First-principles data

Formula  Space group  Method  Shear modulus [GPa]  Young's modulus [GPa]
Cs2HfF6  P-3m1  r2SCAN+rVV10  15  38
Cs2KYCl6  Fm-3m  r2SCAN+rVV10  10  25
Mg2Zn3SeS4  I-4m2  r2SCAN  27  71
Cs2KLuI6  Fm-3m  r2SCAN+rVV10  6  15
CsCu2TaSe4  Ama2  r2SCAN+rVV10  8.5  22.9
Cs2LiLuI6  Fm-3m  r2SCAN+rVV10  10  26
SrZnIn3  I4mm  r2SCAN  28  71